formula & space group & case & theory & remark & result \\
\hline
single Sc atom on unsupported graphene with a six-carbon hole (one ring) functionalized with H, one per rim atom on all 6 rim atoms & - & where it lands, in a periodic sheet of 72 atoms & r²SCAN+rVV10 & - & work function (on the atom's side) 3.72 eV \\
indium zinc oxide (amorphous, 1 In per 5 Zn) & - & O atom (bonded to 1 In and 2 Zn; 3.80 Å from the defect) at interstitial H (charge +1; as a hydroxyl; nearest metals Zn at 2.4 Å, Zn at 2.5 Å, Zn at 2.6 Å, Zn at 2.6 Å and Zn at 2.7 Å) & r²SCAN & such values missed their lab check; a learned potential made the glass; includes a lasting rearrangement of the glass & quadrupole coupling C_Q of ¹⁷O 3.56 MHz; field-gradient asymmetry η 0.58 \\
unsupported w-AlN(10$\bar{1}$0) film (P6_3mc, 3 cation layers) & - & bare & HSE06 on r²SCAN+rVV10 geometries & not checked against measurements; it may have no barrier to the lower form; only metastable; the k-mesh can miss a band edge & electron affinity (from the bulk band edge, mean of both faces) 1.12 eV \\
α-cristobalite SiO2(101) with 4.9 single silanols per nm² & - & surface O atom (bonded to Si; accepting an H bond from N, accepting an H bond from O; 0.5 Å below the adsorbate-free surface's top heavy atom) beside reacted Zr(NEt2)4 (turned into C16H42N4Zr (with H2 from the slab, on O)), coverage 0.61 per nm² & r²SCAN on r²SCAN+rVV10 geometries & other products may be lower & Bader charge of O (ground state) -1.53 e; Bader charge of O (with the core hole, counting its charge) -0.86 e \\
Ni substituting for one Si atom at a depth of 5.1 Å in Si-terminated PtSi(011) & - & axes b < a < c & RPBE on rescaled rev-vdW-DF2 geometries & the same calculation in rev-vdW-DF2 missed its lab check on pure metals & substitution energy (Ni taken from ferromagnetic solid Ni, Si returned to solid Si) 0.91 eV \\
Al(NMe2)3 adsorbed on hydroxylated anatase TiO2(001), with 4.7 terminal OH per nm² & - & coverage 0.78 per nm², intact & r²SCAN+rVV10 & the real surface's reconstruction is left out; at best metastable, as a reacted form is lower in r2SCAN+rVV10 & deformation energy of the surface 1.91 eV; deformation energy of the adsorbate 1.89 eV; interaction energy of the deformed adsorbate and surface -5.93 eV; nonlocal dispersion term of the adsorption energy -0.87 eV \\
monoclinic (P21/c) Hf0.25Zr0.75O2 with Ce on 6.25% of the cation sites & - & stress-free, one quasi-random Zr23Hf7Ce2O64 cell & LDA & - & shortest edge of the pseudocubic cell 5.106 Å; middle edge of the pseudocubic cell 5.192 Å; longest edge of the pseudocubic cell 5.257 Å \\
zircon-type HfSiO$_{4}$ & - & Mo on the Si site (Mo$_{\mathrm{Si}}$), with the pure elements as reservoirs & r²SCAN with HSE06 band edges & not checked against measurements & formation energy with Fermi level in mid gap 5.62 eV; most stable charge with Fermi level in mid gap 1 e \\
clean (010)-oriented NiSi surface (Pnma convention, b shorter than a and c) & - & N atom (bonded to C and N, and to Si of the surface) of intact adsorbed benzotriazole, coverage 0.89 per nm² & PBEsol ΔSCF on r²SCAN+rVV10 geometries & not checked against measurements; the thin slab distorts; the surface is metastable, as it has a lower form & core-level N 1s binding-energy shift (relative to N bonded to N and C in gaseous benzotriazole, after adding the adsorbate-free surface's work function) -1.22 eV \\
monoclinic HfO2 & P21/c & Mg on Hf's site, net spin 0 μB at charge 0 and 1 μB at charge -1 & DD-r²SCAN & one charge is never the lowest (negative U) & mass-weighted displacement ΔQ between the charge states (0/-1) 5.74 amu^½ Å; largest displacement of an atom between the charge states (0/-1) 0.83 Å \\
4H-SiC & - & interstitial Ti atom (Ti$_{\mathrm{i}}$), net spin 0 μB at charge +4 and 1 μB at charge +3 & r²SCAN & an unsure charge correction; one charge would lose its carrier to a band; such values missed their lab check & emission width at 0 K (electron capture at charge +4) 0.36 eV \\
amorphous indium gallium zinc oxide with an atomic ratio of In:Ga:Zn = 2:2:1 & - & Zn atom (bonded to 4 O at 1.93 to 2.14 Å), defect-free, quenched sample 3 & r²SCAN with semicore states & such values missed their lab check; a learned potential made the glass & quadrupole coupling C_Q of ⁶⁷Zn 22.1 MHz \\